regular In-O bond near the interface of amorphous Al2O3 on cubic bixbyite (Ia3̄) In2O3(001), 0.3 Å into the amorphous Al2O3 from interface 1, total charge 0, reaction: In-O + H2 → In-H + H-O by HISS + transition-state theory with a kT/h prefactor (remark: one path at one site in one model; the bonds that change differ from those named; the products have a lower arrangement; not checked against measurements) => log10 of the ZPE-corrected reverse rate constant in s⁻¹ at 125 °C 4.3, log10 of the ZPE-corrected reverse rate constant in s⁻¹ at 400 °C 8.0
threefold-coordinated Si atom bonded to two O and one Si near the interface of SiO2 on Si0.75Ge0.25(110) strained to the in-plane lattice constant of Si, 1.4 Å into the amorphous SiO2 from interface 1, total charge +1, reaction: Si-H → bare Si + H in a nearby bond by HSE06 + transition-state theory with a kT/h prefactor (remark: one path at one site in one model; this method missed its lab check) => log10 of the ZPE-corrected reverse rate constant in s⁻¹ at 125 °C 7.7, log10 of the ZPE-corrected reverse rate constant in s⁻¹ at 400 °C 10.1
near-interface dangling-bond defect on a C atom bonded to three Si atoms, in SiO2 on the polar (0001)/(000-1) surfaces of 4H-SiC, 0.8 Å into the 4H-SiC from interface 2, the C face, (000-1), of 4H-SiC against SiO2, total charge 0, reaction: C-H + H2O → C-OH + H2 by r2SCAN + transition-state theory with a kT/h prefactor (remark: one path at one site in one model; not checked against measurements) => log10 of the ZPE-corrected reverse rate constant in s⁻¹ at 125 °C -34.9, log10 of the ZPE-corrected reverse rate constant in s⁻¹ at 400 °C -15.1
an O vacancy near the interface of HfO2/SiO2 on Si0.75Ge0.25(001) strained to Si, 0.7 Å into the amorphous SiO2 from interface 1, the upper (001) face of Si0.75Ge0.25 against SiO2, total charge +1, reaction: among the atoms of Si-H-Si, a step that breaks Si-H and forms Si-Si and O-H by r2SCAN + transition-state theory with a kT/h prefactor (remark: one path at one site in one model; a more direct path may be much lower; the products have a lower arrangement; not checked against measurements) => log10 of the ZPE-corrected reverse rate constant in s⁻¹ at 125 °C -1.4, log10 of the ZPE-corrected reverse rate constant in s⁻¹ at 400 °C 4.7
SiO2/Si(110), Si dangling bond (backed by three Si, a centre of the Pb family) near the interface, 0.9 Å into the Si from interface 1, total charge 0, reaction: Si• + NH3 → Si-NH2 + H by RPBE + transition-state theory with a kT/h prefactor (remark: one path at one site in one model; the released atom ends up bonded, not free; an end point may not be fully relaxed; more than one step, with one saddle converged; not checked against measurements) => log10 of the ZPE-corrected reverse rate constant in s⁻¹ at 125 °C 8.8, log10 of the ZPE-corrected reverse rate constant in s⁻¹ at 400 °C 10.7
Si4O5N2/Si(001), Si dangling bond (backed by three Si, a model of the Pb1 centre) near the interface, 1.0 Å into the Si from interface 2, total charge -1, reaction: Si-H → bare Si + H in a nearby bond by HISS + transition-state theory with a kT/h prefactor (remark: one path at one site in one model; the products have a lower arrangement; a carrier stays in the bands, so the reacting atoms have another charge; the same calculation in HSE06 missed its lab check) => log10 of the ZPE-corrected reverse rate constant in s⁻¹ at 125 °C 7.9, log10 of the ZPE-corrected reverse rate constant in s⁻¹ at 400 °C 10.2
an O vacancy near the interface of amorphous HfO2 on amorphous InGa3Zn2O8, 5.5 Å into the amorphous HfO2 from interface 2, total charge 0, reaction: the O vacancy + H2 → 2 H on its cations by r2SCAN + transition-state theory with a kT/h prefactor (remark: one path at one site in one model; the H2 is bound to the site; may include a change elsewhere in the stack; more than one step, with one saddle converged; a lower spin state wasn't relaxed; not checked against measurements) => log10 of the ZPE-corrected reverse rate constant in s⁻¹ at 125 °C -15.5, log10 of the ZPE-corrected reverse rate constant in s⁻¹ at 400 °C -3.7
near-interface regular Si–O bond, a-ZrO2 on a-SiO2, 1.4 Å into the amorphous SiO2 from interface 1, total charge 0, reaction: Si-O + H2 → Si-H + H-O by HISS + transition-state theory with a kT/h prefactor (remark: one path at one site in one model; the products have a lower arrangement; not checked against measurements) => log10 of the ZPE-corrected reverse rate constant in s⁻¹ at 125 °C 0.1, log10 of the ZPE-corrected reverse rate constant in s⁻¹ at 400 °C 5.6
an N vacancy near the interface of Si3N4 on the polar faces of GaN, 3.9 Å into the GaN from interface 1, the Ga face, (0001), of GaN against Si3N4, total charge +1, reaction: the N vacancy + H2 → 2 H on its cations by HISS + transition-state theory with a kT/h prefactor (remark: one path at one site in one model; not checked against measurements) => log10 of the ZPE-corrected reverse rate constant in s⁻¹ at 125 °C -17.6, log10 of the ZPE-corrected reverse rate constant in s⁻¹ at 400 °C -4.9
oxygen vacancy near the a-Al2O3/a-InGa3Zn2O8 interface, 0.8 Å into the amorphous InGa3Zn2O8 from interface 2, total charge +2, reaction: H in the O vacancy + H on a nearby anion → the vacancy + H2 by HISS + transition-state theory with a kT/h prefactor (remark: one path at one site in one model; not checked against measurements) => log10 of the ZPE-corrected reverse rate constant in s⁻¹ at 125 °C -3.1, log10 of the ZPE-corrected reverse rate constant in s⁻¹ at 400 °C 3.7
oxygen vacancy near the a-HfO2/a-InGaZnO4 interface, 0.0 Å into the amorphous HfO2 from interface 1, total charge +1, reaction: H in the O vacancy → the vacancy + H on a nearby anion by r2SCAN + transition-state theory with a kT/h prefactor (remark: one path at one site in one model; an end point may not be fully relaxed; may include a change elsewhere in the stack; more than one step, with one saddle converged; not checked against measurements) => log10 of the ZPE-corrected reverse rate constant in s⁻¹ at 125 °C -0.4, log10 of the ZPE-corrected reverse rate constant in s⁻¹ at 400 °C 5.2
three-coordinated Si defect (2 × Si, 1 × O neighbors) near the interface of Si(001) with a SiO2/HfO2 stack, SiO2 next to the Si, 0.5 Å into the Si from interface 4, the lower (001) face of Si against SiO2, total charge 0, reaction: Si-H + NH3 → Si-NH2 + H2 by HISS + transition-state theory with a kT/h prefactor (remark: one path at one site in one model; the products have a lower arrangement; not checked against measurements) => log10 of the ZPE-corrected reverse rate constant in s⁻¹ at 125 °C -1.6, log10 of the ZPE-corrected reverse rate constant in s⁻¹ at 400 °C 4.6
Ge dangling bond backed by two O and one Ge near the GeO2/Ge(001) interface (model 2), 1.1 Å into the amorphous GeO2 from interface 1, total charge 0, reaction: Ge• + HF → Ge-F + H by HISS + transition-state theory with a kT/h prefactor (remark: one path at one site in one model; a route with other bond changes is lower; an end point may not be fully relaxed; more than one step, with one saddle converged; not checked against measurements) => log10 of the ZPE-corrected reverse rate constant in s⁻¹ at 125 °C 0.9, log10 of the ZPE-corrected reverse rate constant in s⁻¹ at 400 °C 6.1
defect-free O site near the all-amorphous interface of HfO2 on InGaZn4O7, 6.6 Å into the amorphous InGaZn4O7 from interface 2, total charge +1, reaction: O-H → H on another O, sought towards the channel's middle by HISS + transition-state theory with a kT/h prefactor (remark: one path at one site in one model; not checked against measurements) => log10 of the ZPE-corrected reverse rate constant in s⁻¹ at 125 °C 8.6, log10 of the ZPE-corrected reverse rate constant in s⁻¹ at 400 °C 10.6
regular Si-N bond near the interface of Si3N4 on Si(001), 0.5 Å into the Si from interface 1, total charge 0, reaction: Si-N + H2O → Si-OH + H-N by r2SCAN+rVV10 + transition-state theory with a kT/h prefactor (remark: one path at one site in one model; not checked against measurements) => log10 of the ZPE-corrected reverse rate constant in s⁻¹ at 125 °C 5.2, log10 of the ZPE-corrected reverse rate constant in s⁻¹ at 400 °C 8.6
oxygen vacancy near the a-HfO2/a-In3GaZn2O8 interface, 0.8 Å into the amorphous HfO2 from interface 1, total charge +2, reaction: H in the O vacancy + H on a nearby anion → the vacancy + H2 by HSE06 + transition-state theory with a kT/h prefactor (remark: one path at one site in one model; may include a change elsewhere in the stack; not checked against measurements) => log10 of the ZPE-corrected reverse rate constant in s⁻¹ at 125 °C 0.5, log10 of the ZPE-corrected reverse rate constant in s⁻¹ at 400 °C 5.8
defect-free O site near the all-amorphous interface of Al2O3 on In3GaZn2O8, 1.4 Å into the amorphous In3GaZn2O8 from interface 2, total charge +1, reaction: O-H → H on another O, sought towards the channel's middle by HISS + transition-state theory with a kT/h prefactor (remark: one path at one site in one model; an end point may not be fully relaxed; may include a change elsewhere in the stack; not checked against measurements) => log10 of the ZPE-corrected reverse rate constant in s⁻¹ at 125 °C 4.3, log10 of the ZPE-corrected reverse rate constant in s⁻¹ at 400 °C 8.0
near-interfacial V_O in model 2 of an amorphous SiO2/InGaZnO4 bilayer, both layers amorphous, 2.1 Å into the amorphous InGaZnO4 from interface 2, total charge +1, reaction: H in the O vacancy → the vacancy + H on a nearby anion by HSE06 + transition-state theory with a kT/h prefactor (remark: one path at one site in one model; an end point may not be fully relaxed; may include a change elsewhere in the stack; the end differs between HSE06 and r2SCAN; not checked against measurements) => log10 of the ZPE-corrected reverse rate constant in s⁻¹ at 125 °C -5.7, log10 of the ZPE-corrected reverse rate constant in s⁻¹ at 400 °C 2.2
N-Si2Ga dangling bond near the polar Al0.25Ga0.75N/Si3N4 interfaces, 1.5 Å into the amorphous Si3N4 from interface 1, the metal face, (0001), of Al0.25Ga0.75N against Si3N4, total charge 0, reaction: N• + H2 → N-H + H by r2SCAN + transition-state theory with a kT/h prefactor (remark: one path at one site in one model; the released atom ends up bonded, not free; more than one step, with one saddle converged; not checked against measurements) => log10 of the ZPE-corrected reverse rate constant in s⁻¹ at 125 °C -13.1, log10 of the ZPE-corrected reverse rate constant in s⁻¹ at 400 °C -2.2
defect-free O site near the all-amorphous interface of Al2O3 on InGaZnO4, 2.0 Å into the amorphous Al2O3 from interface 1, total charge +1, reaction: O-H → H on another O, sought towards the channel's middle by r2SCAN + transition-state theory with a kT/h prefactor (remark: one path at one site in one model; not checked against measurements) => log10 of the ZPE-corrected reverse rate constant in s⁻¹ at 125 °C 9.7, log10 of the ZPE-corrected reverse rate constant in s⁻¹ at 400 °C 11.3
a Si dangling bond (backed by two N and one O) near the interface of Si2N2O on Si(001), 3.4 Å into the amorphous Si2N2O from interface 2, total charge +1, reaction: Si-H + H on an anion → bare Si + H2 by HISS + transition-state theory with a kT/h prefactor (remark: one path at one site in one model; the bonds that change differ from those named; not checked against measurements) => log10 of the ZPE-corrected reverse rate constant in s⁻¹ at 125 °C 1.0, log10 of the ZPE-corrected reverse rate constant in s⁻¹ at 400 °C 6.1
a Ga dangling bond (backed by two As and one O) near the interface of Al2O3 on Ga-terminated GaAs(001), 0.8 Å into the GaAs from interface 1, the upper cation-terminated (001) face of GaAs against Al2O3, total charge +1, reaction: Ga-H + H in a bond of the channel → bare Ga + H2 by HISS + transition-state theory with a kT/h prefactor (remark: one path at one site in one model; the bonds that change differ from those named; not checked against measurements) => log10 of the ZPE-corrected reverse rate constant in s⁻¹ at 125 °C -1.5, log10 of the ZPE-corrected reverse rate constant in s⁻¹ at 400 °C 4.6
O vacancy near the interface of SiO2 on Si0.5Ge0.5(001) strained to Si, 0.9 Å into the Si0.5Ge0.5 from interface 1, total charge 0, reaction: Si-Si + H2 → Si-H + H-Si by RPBE + transition-state theory with a kT/h prefactor (remark: one path at one site in one model; not checked against measurements) => log10 of the ZPE-corrected reverse rate constant in s⁻¹ at 125 °C -8.5, log10 of the ZPE-corrected reverse rate constant in s⁻¹ at 400 °C 0.5
oxygen vacancy near the a-HfO2/a-In2O3 interface, 0.5 Å into the amorphous In2O3 from interface 2, total charge +1, reaction: H in the O vacancy → the vacancy + H on a nearby anion by HISS + transition-state theory with a kT/h prefactor (remark: one path at one site in one model; an end point may not be fully relaxed; may include a change elsewhere in the stack; the products have a lower arrangement; not checked against measurements) => log10 of the ZPE-corrected reverse rate constant in s⁻¹ at 125 °C 5.7, log10 of the ZPE-corrected reverse rate constant in s⁻¹ at 400 °C 8.9